Calculated properties

We ran hybrid DFT (HSE06) on BaGd2Te3 (space group C2/m) and found that its E_form is -1.68 eV per atom.

When KRuAlH6 (space group P312) is calculated with RPA@r2SCAN, the E_form is -0.24 eV per atom.

When LuY3Te2SeS (space group Pm, no. 6) is calculated with hybrid DFT (HSE06) (remark: doubtful: it includes the strain energy of another functional's geometry), the E_form is -1.76 eV per atom.

We ran DFT (r2SCAN) on BiInAgNi3 (space group P-6m2, no. 187) and found that its E_form is 0.34 eV per atom.

When tetragonal Mo2B (space group I4/mcm) is calculated with hybrid DFT (HSE06), the E_form is -0.34 eV per atom. Experimentally, it has a formation enthalpy of -106.8 kJ/mol (tetragonal).

When lithium aluminum diselenide (LiAlSe2) (space group I4/mcm, no. 140) is calculated with PBEsol+D3(BJ) (remark: doubtful: it includes the strain energy of another functional's geometry), the E_form is -0.94 eV per atom.

We ran LAK on Al2Ga2P3Sb (space group Cm, no. 8) (remark: doubtful: it includes the strain energy of another functional's geometry) and found that its E_form is -0.51 eV per atom.

When dilithium cyanamide (Li2CN2) (space group I4/mmm, no. 139) is calculated with DFT-PBEsol, the E_form is -0.73 eV per atom.